Calculated properties

C12H18Cl2N2PdS (P-1) by r2SCAN+rVV10 => theoretical min. direct gap 2.41 eV
monoclinic Li2CaUTe4 (P2/m) by HSE => theoretical min. direct gap 1.82 eV
orthorhombic CsZnMoF6 (Imma) by HSE => theoretical min. direct gap 4.08 eV
rhombohedral CaSn3Cl8 (R-3m) by HSE => theoretical min. direct gap 3.80 eV, theoretical band gap in the presence of spin-orbit coupling 3.33 eV, theoretical direct gap Eg,dir with spin-orbit coupling included 3.75 eV
monoclinic Rb2RaCd2O4 (C2/m) by HSE => theoretical min. direct gap 2.60 eV, theoretical band gap in the presence of spin-orbit coupling 2.41 eV, theoretical direct gap Eg,dir with spin-orbit coupling included 2.56 eV
tetragonal Ra2Mn3Sb2O2 (I4/mmm) by HSE => theoretical min. direct gap 1.00 eV
monoclinic RbLiMnCl4 (P2_1/m) by HSE => theoretical min. direct gap 5.70 eV
CaAlOsO6 (P-31c) by HSE => theoretical min. direct gap 1.22 eV
orthorhombic SrAcAl3O7 (Cmm2) by HSE => theoretical min. direct gap 5.94 eV, theoretical band gap in the presence of spin-orbit coupling 5.71 eV, theoretical direct gap Eg,dir with spin-orbit coupling included 5.87 eV
monoclinic Rb2SiOSe2 (C2/m) by HSE => theoretical min. direct gap 3.93 eV, theoretical band gap in the presence of spin-orbit coupling 3.74 eV
Rb2TcF7 (Pmmn) by r²SCAN => theoretical min. direct gap 2.34 eV
monoclinic C8H6N4O8 (P2_1/c) by HSE => theoretical min. direct gap 4.86 eV, theoretical band gap in the presence of spin-orbit coupling 4.84 eV
tetragonal ordered Ba0.5Sr0.5H2 (P4/mmm) by HSE => theoretical min. direct gap 2.03 eV, theoretical band gap in the presence of spin-orbit coupling 1.70 eV
monoclinic Tl3OsBr2Cl6 (C2/m) by HSE => theoretical min. direct gap 0.76 eV
rhombohedral NaAgSr2Cl6 (R3) by HSE => theoretical min. direct gap 5.08 eV, theoretical band gap in the presence of spin-orbit coupling 5.03 eV
monoclinic MgAs2Se4 (C2/m) by r²SCAN => theoretical min. direct gap 1.18 eV
HgZn2NpO6 (P-1) by HSE => theoretical min. direct gap 3.62 eV
trigonal TlCaCeBr6 (P-31c) by HSE => theoretical min. direct gap 4.60 eV
orthorhombic SrMgSnSe4 (Fdd2) by r2SCAN+rVV10 => theoretical min. direct gap 2.40 eV, theoretical band gap in the presence of spin-orbit coupling 2.31 eV [expt.: SrMgSnSe4 (orthorhombic): band gap 1.8 eV]
monoclinic NaBi(CO3)2 (C2/c) by HSE => theoretical min. direct gap 5.45 eV, theoretical band gap in the presence of spin-orbit coupling 4.62 eV, theoretical direct gap Eg,dir with spin-orbit coupling included 4.65 eV
Ba4Zr3S10 (I4/mmm) by HSE => theoretical min. direct gap 1.56 eV, theoretical band gap in the presence of spin-orbit coupling 1.19 eV
V3O4F2 (Pmn21) by HSE => theoretical min. direct gap 1.69 eV
tetragonal SrRuO4 (I4_1/a) by GW (G0W0@r2SCAN) => theoretical min. direct gap 2.41 eV, QP renormalization factor Z_VBM 0.72, QP renormalization factor Z_CBM 0.72
cubic HgSc2Se4 (Fd-3m) by r2SCAN+rVV10 => theoretical min. direct gap 0.07 eV, theoretical band gap in the presence of spin-orbit coupling 0.00 eV